InGaZnO4 (P2/m), Si on Ga's site next to Zn on Ga's site, Ga and Zn ordered in rows, charge +1, spin 1/2, about C1 symmetry, nucleus: In with 6 O at 2.16 to 2.23 Å, 4.63 Å from the atom with the most spin by HSE06 -> indium-115 quadrupole coupling constant eQV_zz/h 185 MHz, η_Q 0.49, spin density integrated over the atom's Voronoi cell 0.000 electrons, integrated s spin density inside the atomic PAW sphere -0.001 electrons
neutral Zn atom interacting with a neutral Se atom in vacuum, for the lowest-energy unrestricted determinant found by scalar-relativistic Hartree-Fock (remark: unlike r2SCAN's) -> excess of α over β electrons at an interatomic distance of 2 Å 2, excess of α over β electrons at an interatomic distance of 2.2 Å 2
adlayer of IrCp on Ir(211), supercell area of 1.82 nm² by RPBE//rev-vdW-DF2 (remark: not checked against measurements) -> ΔE_f per adsorbate at 4.4 nm^-2 vs. Ir(s), CH4(g), H2(g), mean 6.90 eV
the gas-phase dissociation SiMe3(SMe) → SiMe2(SMe) + CH3 by CCSD(T)//ωB97X-D3(BJ) (remark: not checked against measurements) -> BDE at 0 K 3.86 eV
O on S's site beside O on S's site across the layer in free-standing monolayer 2H-MoS2 by HSE06 (remark: a lower bound, as the guest's own compounds aren't counted; not checked against measurements) -> formation energy at q = 0 under molybdenum-rich conditions with O2 gas as the oxygen source -5.11 eV, formation energy at q = 0 under sulfur-rich conditions with O2 gas as the oxygen source -2.19 eV
amorphous HfO2 on monolayer MoS2, O atom (bonded to 3 Hf at 2.06 to 2.11 Å; 1.5 Å into the amorphous HfO2 from the interface) in a stack by PBEsol ΔSCF on HSE06+D3(BJ) geometries (remark: atoms' shifts narrowly missed their lab check; one small model of the interface) -> O 1s core-level shift with respect to the mean binding energy in the a-HfO2 interior -0.16 eV, O 1s XPS shift (initial-state part, referenced to the average peak position inside the amorphous HfO2 film) -0.06 eV, O 1s final-state shift vs. the mean BE inside the a-HfO2 layer -0.10 eV
non-polar orthorhombic (Pbcn) HfO2 with Si on 6.25% of the cation sites, with the dopants filling adjacent cation planes in turn, normal to the polar phase's b axis, σ = 0, Hf30Si2O64 supercell by r2SCAN (remark: not checked against measurements) -> total energy relative to the ferroelectric orthorhombic phase (Pca21) 27.5 meV per formula unit
gas-phase dissociative electron attachment e⁻ + SeMe(vinyl) → Se(vinyl)⁻ + CH3 by r2SCAN-D4//ωB97X-D3(BJ) (remark: not checked against measurements) -> 0 K thermochemical limit for the reaction 0.37 eV
AlEt3 adsorbed on Ge(100)-(2×1), with one Cl on each dimer atom, coverage 0.78 per nm², reacted: split into AlC4H10Cl (with Cl from the surface, on Cl) and C2H5 (on Ge), 1 Al-C bond opened by ωB97M-V//r2SCAN+rVV10 (remark: not checked against measurements; counts from the monomer, though the vapour can be largely dimers; other products may be lower) -> reactive adsorption energy from the gas (negative if exothermic) -2.09 eV
gas-phase reaction RuCp(allyl)(CO) + NH3 → RuCp(NH2)(CO) + propene by ωB97M-V//PBE0-D3(BJ) (remark: not checked against measurements) -> reaction enthalpy change, ΔH_rxn (298 K) 93.7 kJ/mol, Δ_rG (298 K, 1 bar) 80 kJ/mol, Δ_rG (500 K, 1 bar) 71 kJ/mol, Δ_rG (700 K, 1 bar) 63 kJ/mol
second activated complex formed as HCl splits the germanium–silicon bond of Ge(SiH3)(OH)2-SiH3 (a cluster mimicking SiGe) in aqueous solution, 3 further explicit waters, etchant at 1 mol/L, its parts already together, direct path with no adduct; at this point: 2 H transfers by ωB97M-V/SMD//B3LYP-D4 -> IAO-derived charge of the germanium center 1.15 e, q_IAO(leaving Si) -0.08 e
Si, sulfur–vacancy pair, overall spin moment 0 μB when the defect charge is 0, 1 μB when it is -1 by DD-r2SCAN (remark: the spin is unsure; a lower electronic state was found; the carrier changes its orbital on the way; such barriers missed their lab check, and real ones can be far lower) -> classical e⁻ capture barrier (CCD curve crossing, q_initial = 0) 0.00 eV, non-radiative electron-capture barrier by Marcus theory, starting from charge state 0 0.00 eV
clean Cu(111), C atom (bonded to 2 H and 2 C) of intact adsorbed EtCOOH, coverage = 1.14/nm2 by RPBE ΔSCF on r2SCAN+rVV10 geometries (remark: not checked against measurements; the hole is probably overscreened in this small cell; a charge-transfer final state, so the main line may lie higher) -> core-level C 1s binding-energy shift (relative to C bonded to 2 H and 2 C in gaseous EtCOOH, after adding the adsorbate-free surface's work function) -0.53 eV
amorphous Ta2O5 with 4.7 OH per 100 Å² of surface, reaction Ru(tmm)(CO)3 → Ru(tmm)(CO)2* + CO (Ru(tmm)(CO)3 = tricarbonyl(trimethylenemethane)ruthenium) at a full inhibitor layer of acetylacetone (enol) (bound by Hacac + OH* → C5H7O2* + H2O; 3.1 per nm²), less one molecule per cell,, surface cell area 1.27 nm² by r2SCAN+rVV10 (remark: an unconfirmed saddle; one patch of a glass that a learned potential made; the slab has a lower form) -> q_Bader of the reacting O atom at the transition state -1.24 e, q_Bader of the reacting Ru atom at the transition state 0.87 e, q_Bader of the reacting C atom at the transition state 1.19 e
BH3 adsorbed on TiN(111), with a full layer of NH in the places of the next N, coverage 1.08 per nm², intact by r2SCAN+rVV10 (remark: not checked against measurements; an idealized termination; a bond of the surface opens) -> adsorption energy E_ads, with ½ E(B2H6) as the adsorbate reference -0.28 eV
sublimation 1/2 Al2(OSiMe3)2H4(s) → AlC3H11OSi(g), molecular solid, space group: C2/c, formula units per primitive cell: 2 by r2SCAN-D4//rev-vdW-DF2 (remark: the same calculation in rev-vdW-DF2 missed its lab check on differences between like compounds) -> ΔE_sub (static, no vibrations) 185.9 kJ/mol, ΔH_sub(298 K) estimated as ΔE_static − 2RT 180.9 kJ/mol